Computed values

We ran RPBE on Al diffusion along the Σ13 (510)[001] symmetric tilt grain boundary in fcc Cu (remark: the same calculation in r2SCAN missed its lab check) and found that its energy of the substitutional Al above the most stable state of Al there is 0.00 eV, its energy of the pair of substitutional Al and a vacancy on Cu sites above the most stable state of Al there is 0.25 eV and its energy of the Al interstitial or interstitialcy above the most stable state of Al there is 0.21 eV.